First-principles data

- Ti diffusion along the Σ5 twist grain boundary on the (001) plane of fcc Al: RPBE (remark: the same calculation in r2SCAN missed its lab check; may depend on the cell's width) migration barrier of the pair of substitutional Ti and a vacancy on Al sites (along [310]) 1.14 eV